Computed values

SiO2 on (001) silicon (model 3), Si dangling bond (backed by three Si, a model of the Pb1 centre) near the interface, 1.0 Å into the Si from interface 1, total charge -1, reaction: Si-H → H in one of that atom's back bonds; HSE06 + transition-state theory with a kT/h prefactor (remark: one path at one site in one model; a carrier stays in the bands, so the reacting atoms have another charge; this method missed its lab check); log10 of the zero-point-corrected forward rate per second (at 125 °C): -11.7; log10 of the zero-point-corrected forward rate per second (at 400 °C): -1.4